Computed values

| compound | symmetry | case | functional | d(Mo–Mo) (most elongated Mo–Mo bond, shear strain γ = 17.5%) [angstrom] | d(Mo–Mo) (most elongated Mo–Mo bond, shear strain γ = 19.2%) [angstrom] | d(Mo–Mo) (most elongated Mo–Mo bond, shear strain γ = 21%) [angstrom] |
|---|---|---|---|---|---|---|
| molybdenum (Mo) | Im3̄m | in shear on (112) along [-1-11], other stresses relaxed | DFT-r2SCAN | 3.415 | 3.445 | 3.475 |